Q: What does RPBE//rev-vdW-DF2 give for *RuOF4 → *RuOF3 + *F on Ru(0001) predosed with boron to 23.6 atoms nm⁻² (cell cross-section 1.02 nm^2) (remark: the layer has a lower arrangement that the search missed; the search may have missed a lower arrangement of the layer; it binds differently on the clean surface)?
A: The ΔETS relative to the clean surface (gas-phase reference for both) is -0.48 eV.